Simulation summary

According to r2SCAN, the ruthenium diboride/AlGaAs2(001) metal-semiconductor junction has an interface energy of 1.60 J/m².